Simulation summary

* BiAg2Cs4Sb in Amm2: r2SCAN+rVV10 hole mass (along b) 1.8 m_e, hole mass (along c) 3.5 m_e, hole mass (along a) 3.7 m_e
* C18H32MnN2O8P2 in P-1: r2SCAN+rVV10 hole mass (at 23° from [1−1−1]) 21 m_e, hole mass (at 16° from [01−1]) 49 m_e